First-principles data

| formula | system | functional | remark | harmonic wavenumber [cm-1] |
|---|---|---|---|---|
| Q³ α-cristobalite SiO2(101) surface (4.9 SiOH nm⁻²) | band of the scissor of CH2 bonded to two C (one mode per cell) at the reacting site after the step O-H* + SiMe3(NC4H8) → O-SiMe2(NC4H8)* + CH4, 1.6 nm² cell | rev-vdW-DF2 | such values missed their lab check in r2SCAN+rVV10; the product may have lower forms | 1434 |